Compound; Space group; Case; Functional; Remark; Effective mass of electrons [mₑ]; lab value
Mg2ScGa3O8; Cm; -1.5% biaxial strain in the (001) plane; PBE; -; 0.30; -
trigonal Se; P3221; +4.5% shear strain between [1-100] and [0001]; r²SCAN+D3(BJ); doubtful: it relaxed to a cell whose proportions differ from the given one's by over 8%; 0.22; -
Cs₂AgBiF₆; Fm-3m; -; PBEsol; -; 0.70; -
HfSn₃Se₆S₂; -; 2D sheet, -1.5% biaxial strain in its plane; PBEsol; doubtful: the gap is so narrow that the bands may be inverted; 0.43; -
PbBr2; P42/mnm; -0.5% biaxial strain in the (001) plane; PBEsol; doubtful; 0.47; -
YNbO₄ (yttrium niobate); P-4m2; at 5 GPa; SCAN; doubtful; 0.68; -
Mg₂Cd₂SeTe₃; C2; -; optB86b-vdW; -; 0.13; -
Al₄PAs₃; Pmm2; +2.25% biaxial strain in the (001) plane; PBEsol; -; 0.34; -
HfGeO₄ (hafnium germanate); Pmmm; at 5 GPa; PBEsol; -; 0.30; -
Y₃AlN₄; P3m1; -; LDA; -; 0.33; -
Li4AgF5; C2/m; +0.75% biaxial strain in the (001) plane; PBEsol; -; 1.04; -
In₂Ga₃N₅; R3m; -; PBE; doubtful: the gap is so narrow that the bands may be inverted; 0.04; -
HgZnS₂; P3m1; -; GLLB-SC; -; 0.12; -
wurtzite zinc(II) selenide; -; +1.5% biaxial strain in the (0001) plane, other dimensions held; LDA; -; 0.08; unstrained ZnSe (zincblende, F-43m): electron mass = 0.14 m_e (300 K)
GeSc₂Sb₂Te₇; P3m1; -; rev-vdW-DF2; doubtful; 2.00; -
Sc₂Se₂Te; R3m; -; rev-vdW-DF2; doubtful: the gap is so narrow that the bands may be inverted; 0.44; -
Zn2HfSnO6; R3; -0.8% biaxial strain in the (10-10) plane; r²SCAN; -; 0.31; -
SrCaTi2O6; Cmcm; +2% biaxial strain in the (001) plane; PBEsol; doubtful; 0.68; -
MgGaAlSe₄; I-4; -; PBEsol; -; 0.19; -
MgZn5O6; C222; -; PBEsol; -; 0.18; -
Li₂BaTa₂O₇; I4/mmm; -0.75% uniaxial strain along [110]; r²SCAN; -; 0.45; -
Zr₃Si₅C₈; P3m1; -; r²SCAN; -; 0.89; -
BaZnNF; P4/nmm; -; PBE+D3; -; 0.31; -
PbGe₃Te₄; Pm; -; r²SCAN+rVV10; doubtful: the gap is so narrow that the bands may be inverted; 0.17; -